r2SCAN meta-GGA run on Rh in Fm-3m, cleavage through a sheet of V on Rh sites in the (111) plane, 4.0 V per nm² or 1 per 4 primitive cells of the plane, neutral cell, cut between atomic planes 2.19 Å apart (remark: not checked against measurements; r2SCAN probably overstates the clean faces' magnetism) finished: change in the rigid work of separation per V atom (from the pure crystal's) = 0.51 eV, peak traction (in rigid separation) = 35.7 GPa, relative change in the peak traction (from the pure crystal's) = 3.4 %